Calculated properties

CsRbSn2As2 (space group P3m1, No. 156)
functional: r2SCAN+rVV10
calculated band gap E_g: 0.56 eV

Rb2PtH6 (space group Fm-3m, No. 225)
functional: HSE06
calculated band gap E_g: 5.08 eV

PbAl2SiO6 (space group C2/c)
functional: HSE06
calculated band gap E_g: 5.24 eV

Na2LiCeF8 (space group P2/m)
functional: r²SCAN
calculated band gap E_g: 2.46 eV

Rb2MgCdCl6 (space group R-3m, No. 166)
functional: HSE06
calculated band gap E_g: 5.10 eV

CoIrCl6 (space group P1, No. 1)
functional: r2SCAN+U+rVV10
calculated band gap E_g: 0.00 eV

MgZnF4 (space group C2/m)
functional: HSE06
calculated band gap E_g: 7.37 eV

Ba2GeSbSe5 (space group Cmc2_1, No. 36)
functional: HSE06
calculated band gap E_g: 0.00 eV

Sc5IrGa4 (space group P4/mmm, No. 123)
functional: r²SCAN
calculated band gap E_g: 0.00 eV

TaPdCu4 (space group F-43m, No. 216)
functional: r²SCAN
calculated band gap E_g: 0.00 eV

La4N2S3 (space group Pnnm, No. 58)
functional: GW (G0W0 from r2SCAN)
calculated band gap E_g: 2.03 eV

NbPtGa (space group F-43m, No. 216)
functional: HSE06
calculated band gap E_g: 1.07 eV